Calculated properties

La4Al2O9 (space group P21/c), interstitial Al, in the growth that favours it most / r2SCAN with HSE06 band edges (remark: further charges may be stable) / E_f(q = +3, EF = E_VBM) -9.73 eV / E_f(q = +2, EF = E_VBM) -5.55 eV / E_f(q = +1, EF = E_VBM) -1.52 eV